Simulation summary

Calculations on LaV2B2 (I4/mmm) with r²SCAN yield a density of states within about 0.2 eV of the Fermi level of 0.714 states/eV per atom.
Calculations on ZrSnSe2Te2 (P-3m1) (-1.5% biaxial strain in the (0001) plane) with rev-vdW-DF2 yield a density of states within about 0.2 eV of the Fermi level of 0.448 states/eV per atom, an energy relative to the unstrained cell of 4.416 meV/atom and a mean in-plane stress, positive in tension of -1.490 GPa.
Calculations on Hf3Co3GeSi2 (P-6) with LDA yield a density of states within about 0.2 eV of the Fermi level of 0.676 states/eV per atom.
With r2SCAN+rVV10, we obtain for the molybdenum tin carbide MoSn4C5 (P3m1) a density of states within about 0.2 eV of the Fermi level of 0.253 states/eV per atom.
Calculations on Ba2ZnPBi (Cmc21) with SG4 yield a density of states within about 0.2 eV of the Fermi level of 0.338 states/eV per atom.
Calculations on delta-WN (P-6m2) (+4.5% uniaxial strain along [0001]) with TPSS yield a density of states within about 0.2 eV of the Fermi level of 0.546 states/eV per atom and a mean Fermi velocity of 6.940 10⁵ m/s.
Calculations on Zr2Pd7 intermetallic (C2/m) with GGA-PBEsol yield a density of states within about 0.2 eV of the Fermi level of 0.567 states/eV per atom.
With mBEEF, we obtain for FeNi (Pmma) a density of states within about 0.2 eV of the Fermi level of 0.637 states/eV per atom, a mean Fermi velocity of 4.022 10⁵ m/s, a spin polarisation near the Fermi level of -54.30 % and a largest spin moment on one atom of 2.894 μB. When Fe0.5Ni0.5 (alloy, Fm-3m) is measured, the ordered moment is 2.6 μB (for Fe, neutron diffraction and magnetometry).
With HSE, we obtain for the strontium iridium silicide SrIr2Si2 (I4/mmm) (+1.5% uniaxial strain along [100]) a density of states within about 0.2 eV of the Fermi level of 0.201 states/eV per atom.
With PBEsol+SOC, we obtain for the molybdenum cobalt boride MoCo3B2 (P6/mmm) a density of states within about 0.2 eV of the Fermi level of 0.789 states/eV per atom.
Calculations on rock-salt mercury(II) sulfide (Fm-3m) with LDA yield a density of states within about 0.2 eV of the Fermi level of 0.456 states/eV per atom, a mean Fermi velocity of 6.383 10⁵ m/s, an elastic constant C11 of 121.8 GPa, an elastic constant C12 of 76.56 GPa and an elastic constant C44 of 25.54 GPa.
With r²SCAN, we obtain for MgMn2Rh3 intermetallic (P4/mmm) a density of states within about 0.2 eV of the Fermi level of 0.921 states/eV per atom, a spin polarisation near the Fermi level of 63.30 % and a largest spin moment on one atom of 3.742 μB.
With GGA-PBEsol, we obtain for Zr6RuIn2 intermetallic (P-62m) a density of states within about 0.2 eV of the Fermi level of 1.130 states/eV per atom, a shear modulus (Hill average) of 43.56 GPa, a Young's modulus (Hill average) of 115.5 GPa, an elastic constant C11 of 170.7 GPa, an elastic constant C12 of 92.88 GPa and an elastic constant C13 of 77.05 GPa.
With r2SCAN+rVV10, we obtain for Ni3Sn4 (C2/m) (-3.6% uniaxial strain along [100], other dimensions held) (remark: doubtful: the average over energy may be far from the value at the Fermi level itself, and can even change the other way) a density of states within about 0.2 eV of the Fermi level of 0.376 states/eV per atom.
Calculations on Al3Te2Se2 (C2/m) (on the lattice of Sc3Te2Se2) with GGA-PBEsol yield a density of states within about 0.2 eV of the Fermi level of 0.232 states/eV per atom, a shear modulus (Hill average) of 26.83 GPa, a Young's modulus (Hill average) of 65.28 GPa, a Poisson's ratio (Hill average) of 0.216, a longitudinal speed of sound in a polycrystal of 3.910 km/s and a transverse speed of sound in a polycrystal of 2.352 km/s.
Calculations on the tin sulfide SnS3 (P4/nmm) with LDA yield a density of states within about 0.2 eV of the Fermi level of 0.241 states/eV per atom, a shear modulus (Hill average) of 16.48 GPa, a Young's modulus (Hill average) of 45.57 GPa, an elastic constant C11 of 150.9 GPa, an elastic constant C12 of 74.31 GPa and an elastic constant C13 of 35.75 GPa.
With r²SCAN, we obtain for Cu3Ni3Sn2 intermetallic (Pm) (-1.2% biaxial strain in the (010) plane) a density of states within about 0.2 eV of the Fermi level of 0.446 states/eV per atom, an energy relative to the unstrained cell of 3.344 meV/atom and a mean in-plane stress, positive in tension of -3.301 GPa.
Calculations on TaTiNi2 intermetallic (P4/mmm) with TM yield a density of states within about 0.2 eV of the Fermi level of 1.366 states/eV per atom and a mean Fermi velocity of 2.943 10⁵ m/s.
With AM05, we obtain for B2 TaRu (Pm-3m) a density of states within about 0.2 eV of the Fermi level of 1.562 states/eV per atom and a mean Fermi velocity of 3.279 10⁵ m/s.
With r2SCAN+SOC, we obtain for C54 titanium digermanide (+0.5% biaxial strain in the (010) plane) a density of states within about 0.2 eV of the Fermi level of 0.339 states/eV per atom, an energy relative to the unstrained cell of 0.907 meV/atom and a mean in-plane stress, positive in tension of 1.753 GPa.
Calculations on the titanium iridium germanide TiIrGe (P-6m2) with HISS yield a density of states within about 0.2 eV of the Fermi level of 0.454 states/eV per atom, a mean Fermi velocity of 6.194 10⁵ m/s, a shear modulus (Hill average) of 92.78 GPa, a Young's modulus (Hill average) of 245.8 GPa, an energy relative to the Pnma structure of 35.48 meV/atom and a Poisson's ratio (Hill average) of 0.325.
With HSE, we obtain for NbRh4Al5 intermetallic (P4/mmm) a density of states within about 0.2 eV of the Fermi level of 0.213 states/eV per atom.
With rev-vdW-DF2, we obtain for In2GaTe2S (P4mm) (at 1 GPa) a density of states within about 0.2 eV of the Fermi level of 0.371 states/eV per atom.
With LDA, we obtain for alpha-diplatinum silicide (+2% uniaxial strain along [110]) a density of states within about 0.2 eV of the Fermi level of 0.336 states/eV per atom and a mean Fermi velocity of 8.182 10⁵ m/s.
With LAK, we obtain for RuRh2CoAl4 intermetallic (R-3m) a density of states within about 0.2 eV of the Fermi level of 0.164 states/eV per atom.
With MS1, we obtain for Zr3Pd4In2 (P-3m1) a density of states within about 0.2 eV of the Fermi level of 0.515 states/eV per atom.
With MS-B86bl, we obtain for TiRh4Al5 intermetallic (P4/mmm) (-0.75% biaxial strain in the (001) plane) a density of states within about 0.2 eV of the Fermi level of 0.326 states/eV per atom, an energy relative to the unstrained cell of 1.386 meV/atom and a mean in-plane stress, positive in tension of -1.947 GPa.
Calculations on Cd3Sn2Se2Te3 (C2/m) (+1.5% biaxial strain in the (001) plane) with WC yield a density of states within about 0.2 eV of the Fermi level of 0.110 states/eV per atom.
Calculations on Pd2AuBi4 intermetallic (R-3m) (at 2 GPa) with mBEEF yield a density of states within about 0.2 eV of the Fermi level of 0.370 states/eV per atom.
With GGA-PBEsol, we obtain for Co2Ni2Cu3 (Imm2) (-0.5% uniaxial strain along [001]) a density of states within about 0.2 eV of the Fermi level of 1.066 states/eV per atom, a spin polarisation near the Fermi level of -66.71 %, a largest spin moment on one atom of 1.666 μB, an energy relative to the unstrained cell of 0.194 meV/atom and a uniaxial stress, positive in tension of -1.219 GPa.
With r²SCAN, we obtain for Cu2NiSn intermetallic (R3m) (at 7.5 GPa) a density of states within about 0.2 eV of the Fermi level of 0.382 states/eV per atom.
Calculations on ZrNb2Ti3Ge2Si (Amm2) with GGA-PBEsol yield a density of states within about 0.2 eV of the Fermi level of 0.355 states/eV per atom.